We ran rev-vdW-DF2 on the surface reaction SiH3CH3(ads) → SiH2CH3(ads) + H(ads) on Ni/Si-terminated NiSi(111) initially covered with CO at 8.6 per nm² (A = 1.16 nm²) (remark: this method missed its lab check on clean surfaces' barriers; the surface itself rearranges; the layer rearranges into a higher form than its reference, and a lower one may exist) and found that its reverse activation barrier from the separately adsorbed products is 1.24 eV.

When the bond-breaking step HCOOH* → HCOO* + hydrogen adatom on ruthenium (0001) with a preadsorbed C2H5 density of 4.9 nm⁻² (A = 1.02 nm²) is calculated with RPBE//rev-vdW-DF2 (remark: the layer has a lower arrangement that the search missed; the search may have missed a lower arrangement of the layer), the reverse activation barrier from the separately adsorbed products is 1.60 eV and the energy of the transition state less that on the clean surface, both relative to the gas is 0.65 eV.

We ran RPBE//rev-vdW-DF2 on the reaction SiHCl3* → SiHCl2* + Cl* on Si-terminated tetragonal MoSi2(112) precovered with 12.1 O per nm² (1.24 nm² cell) (remark: the surface itself rearranges; the layer has a lower arrangement that the search missed; may include a further rebuilding of the surface; the barrier may be too low, as DFT didn't follow the whole path) and found that its reverse activation barrier from the separately adsorbed products is 1.22 eV.

We ran rev-vdW-DF2 on SiH2Cl2(ads) → SiHCl2(ads) + H(ads) on acac-precovered (2.6 nm⁻²) Co/Si-terminated CoSi(100) (1.56 nm² cell, acac: acetylacetonate) (remark: this method missed its lab check on clean surfaces' barriers) and found that its reverse activation barrier from the separately adsorbed products is 0.93 eV.

When the reaction NiCl2* → NiCl* + Cl* on Si-terminated NiSi2(111) precovered with 6.1 I per nm² (1.15 nm² cell) is calculated with r²SCAN+rVV10//rev-vdW-DF2 (remark: the same calculation in rev-vdW-DF2 missed its lab check on clean surfaces' barriers; an adsorbed state may be short-lived; further bonds break past the saddle), the reverse activation barrier from the separately adsorbed products is 0.43 eV.

We ran r²SCAN+rVV10//rev-vdW-DF2 on Si3H8(ads) → SiH3SiHSiH3(ads) + H(ads) on Si-terminated tetragonal WSi2(112), CH3-precovered at 4.8 nm⁻² (A = 1.24 nm²) (remark: the same calculation in rev-vdW-DF2 missed its lab check on clean surfaces' barriers; the layer rearranges into a higher form than its reference, and a lower one may exist; the barrier may be too high, as the path starts above the reactants' lowest state; the surface itself rearranges) and found that its reverse activation barrier from the separately adsorbed products is 1.30 eV.

When the elementary step SiH2I2* → SiH2I* + I* on the Pt-precovered (17.7 per nm²) Si-terminated PtSi(011) surface, axes b < a < c (A = 1.58 nm²) is calculated with optB88-vdW//rev-vdW-DF2 (remark: the same calculation in rev-vdW-DF2 missed its lab check on clean surfaces' barriers; the surface itself rearranges; an adsorbed state may be short-lived; the saddle is mainly another motion than the bond's breaking; further bonds break past the saddle), the reverse activation barrier from the separately adsorbed products is 1.54 eV.

When conversion of adsorbed Mo((CH3)3CN)2(N(CH3)2)2 into Mo((CH3)3CN)2(CH3NCH2)(N(CH3)2)* plus adsorbed H on Mo(110), CN precoverage 4.6 nm⁻² (A = 1.75 nm²) is calculated with RPBE//rev-vdW-DF2 (remark: the layer rearranges into a higher form than its reference, and a lower one may exist; the surface itself rearranges), the reverse activation barrier from the separately adsorbed products is 1.42 eV.

When the reaction SiHCl3* → SiHCl2* + Cl* on Si-terminated NbSi2(10-12) precovered with 5.2 I per nm² (1.53 nm² cell) is calculated with RPBE//rev-vdW-DF2, the reverse activation barrier from the separately adsorbed products is 2.33 eV and the energy of the transition state relative to the gas-phase reactant is 2.52 eV.

When surface AlH(CH3)2 splitting into AlH(CH3) and CH3, all adsorbed, on Al/Sc-terminated Al3Sc(111) precovered with 4.3 N(CH3)2 per nm² (A = 1.16 nm²) is calculated with rev-vdW-DF2 (remark: this method missed its lab check on clean surfaces' barriers; the layer rearranges into a higher form than its reference, and a lower one may exist; the barrier may be far too high, as the path may not begin at the reactant's lowest pose; the surface itself rearranges), the reverse activation barrier from the separately adsorbed products is 1.47 eV.

When the reaction SiH2I2* → SiHI2* + H* on Si-terminated TaSi2(10-12) precovered with 7.9 CH3O per nm² (A = 1.53 nm²) is calculated with r²SCAN+rVV10//rev-vdW-DF2 (remark: the same calculation in rev-vdW-DF2 missed its lab check on clean surfaces' barriers; the surface itself rearranges; the layer rearranges into a lower form than its reference; the layer has a lower arrangement that the search missed; counts from the reactant's rearranged layer; the top may be too high, as its layer is in a higher form than the reactant's; the search may have missed a lower arrangement of the layer; may include a further rebuilding of the surface), the reverse activation barrier from the separately adsorbed products is 1.80 eV.

We ran optB88-vdW//rev-vdW-DF2 on the elementary step CH4* → CH3* + H* on the F-precovered (10.2 per nm²) Si-terminated IrSi(011) surface, axes b < a < c (A = 1.57 nm²) (remark: the same calculation in rev-vdW-DF2 missed its lab check on clean surfaces' barriers; the surface itself rearranges; the layer rearranges into a lower form than its reference; an adsorbed state may be short-lived; the layer has a lower arrangement that the search missed; the search may have missed a lower arrangement of the layer; may include a further rebuilding of the surface; the products may have a lower form, or attract; a reactant or product has no intact minimum) and found that its reverse activation barrier from the separately adsorbed products is 0.40 eV.

When the reaction SiH3CH3* → CH3* + SiH3* on Ru/Si-terminated CsCl-type RuSi(110) precovered with 6.2 CO per nm² (A = 0.97 nm²) is calculated with optB88-vdW//rev-vdW-DF2 (remark: the same calculation in rev-vdW-DF2 missed its lab check on clean surfaces' barriers; the surface itself rearranges), the reverse activation barrier from the separately adsorbed products is 1.52 eV, the energy of the transition state relative to the gas-phase reactant is 0.60 eV and the energy of the transition state less that on the clean surface, both relative to the gas is 0.71 eV.

We ran r²SCAN+rVV10//rev-vdW-DF2 on dissociation of adsorbed HI into H and I on the mixed Al/Rh-terminated (110) surface of RhAl at a precoverage of 4.9 I per nm² (A = 1.01 nm²) (remark: the same calculation in rev-vdW-DF2 missed its lab check on clean surfaces' barriers; a lower path, on which other bonds change too, may exist) and found that its reverse activation barrier from the separately adsorbed products is 1.63 eV and its energy of the transition state relative to the gas-phase reactant is 0.06 eV.

When the elementary step H2O2* → OOH* + H* on the Ir(111) surface precovered by 2.5 Me-amd nm⁻² (1.61 nm² cell, Me-amd: N,N'-dimethylacetamidinate) is calculated with r²SCAN+rVV10//rev-vdW-DF2 (remark: the same calculation in rev-vdW-DF2 missed its lab check on clean surfaces' barriers; an adsorbed state may be short-lived), the reverse activation barrier from the separately adsorbed products is 0.65 eV.

When the dissociation of adsorbed SiH2Cl2 into adsorbed SiHCl2 and H on the Si-terminated C54-TiSi2(111) surface precovered with 4.4 CH3CH(CH3)O/nm² (A = 1.36 nm²) is calculated with RPBE//rev-vdW-DF2 (remark: the surface itself rearranges; the layer rearranges into a higher form than its reference, and a lower one may exist; an adsorbed state may be short-lived; the layer has a lower arrangement that the search missed; counts from the reactant's rearranged layer; the top may be too high, as its layer is in a higher form than the reactant's; the search may have missed a lower arrangement of the layer; getting through the layer probably has a higher barrier), the reverse activation barrier from the separately adsorbed products is 0.61 eV.

When the reaction NH* + O* → OH* + N* on Si-terminated CoSi2(111) precovered with 5.4 SiCl per nm² (1.12 nm² cell) is calculated with RPBE//rev-vdW-DF2 (remark: the surface itself rearranges; the products may have a lower form, or attract; only an estimate, as no saddle converged; the top lies below the separated reactants or products), the reverse activation barrier from the separately adsorbed products is -0.21 eV.

When the reaction SiHCl3* → SiHCl2* + Cl* on Ni-terminated δ-Ni2Si(100) (axes b < a < c) precovered with 5.7 CO per nm² (1.05 nm² cell) is calculated with RPBE//rev-vdW-DF2 (remark: the layer rearranges into a higher form than its reference, and a lower one may exist; the saddle has no imaginary mode on a rigid slab; the barrier may be too low, as DFT didn't follow the whole path), the reverse activation barrier from the separately adsorbed products is 1.25 eV.

When the reaction CO* → C* + O* on Al/Co-terminated CoAl(110) precovered with 6.6 O per nm² (A = 0.91 nm²) is calculated with RPBE//rev-vdW-DF2, the reverse activation barrier from the separately adsorbed products is 1.50 eV and the energy of the transition state less that on the clean surface, both relative to the gas is -0.40 eV.

We ran r²SCAN+rVV10//rev-vdW-DF2 on Si3H8* → SiH3SiHSiH3* + H* on I-precovered, Si-terminated Mo3Si(110) (5.9 I/nm²) (A = 1.35 nm²) (remark: the same calculation in rev-vdW-DF2 missed its lab check on clean surfaces' barriers; an adsorbate has partly split; the layer rearranges into a higher form than its reference, and a lower one may exist) and found that its reverse activation barrier from the separately adsorbed products is 0.36 eV.

When HCl* → Cl* + H*, IrAl(110), Al/Ir-terminated, 7.8 Cl·nm⁻² pre-adsorbed (A = 1.02 nm²) is calculated with optB88-vdW//rev-vdW-DF2 (remark: the same calculation in rev-vdW-DF2 missed its lab check on clean surfaces' barriers; the layer rearranges into a higher form than its reference, and a lower one may exist; the barrier may be too high, as the path starts above the reactants' lowest state), the reverse activation barrier from the separately adsorbed products is 0.82 eV.

We ran RPBE//rev-vdW-DF2 on the reaction CH3CH2OH* → CH3CH2O* + H* on Rh(111) precovered with 2.5 Me-amd per nm² (1.57 nm² cell, Me-amd: N,N'-dimethylacetamidinate) and found that its reverse activation barrier from the separately adsorbed products is 0.77 eV.

When the reaction CuI* + H* → Cu* + HI* on Al-terminated θ-CuAl2(001) precovered with 19.2 H per nm² (1.46 nm² cell) is calculated with r²SCAN+rVV10//rev-vdW-DF2 (remark: the same calculation in rev-vdW-DF2 missed its lab check on clean surfaces' barriers; the surface itself rearranges; the layer rearranges into a higher form than its reference, and a lower one may exist; the path's real top is probably higher; only an estimate, as no saddle converged), the reverse activation barrier from the separately adsorbed products is 0.63 eV.

We ran RPBE//rev-vdW-DF2 on SiH3CH3* dissociation to SiH2CH3* + H* on the Si-terminated (011) surface of MnP-type RhSi, axes ordered b < a < c, with a precoverage of 12.6 Si per nm² (A = 1.58 nm²) (remark: the search may have missed a lower arrangement of the layer) and found that its reverse activation barrier from the separately adsorbed products is 1.46 eV and its energy of the transition state relative to the gas-phase reactant is 0.89 eV.

We ran r²SCAN+rVV10//rev-vdW-DF2 on H2* dissociation to 2 H* on RuAl(100) (Al-terminated, 5.6 I/nm² precoverage) (A = 1.07 nm²) (remark: the same calculation in rev-vdW-DF2 missed its lab check on clean surfaces' barriers) and found that its reverse activation barrier from the separately adsorbed products is 1.50 eV, its energy of the transition state relative to the gas-phase reactant is 0.83 eV and its energy of the transition state less that on the clean surface, both relative to the gas is 0.03 eV.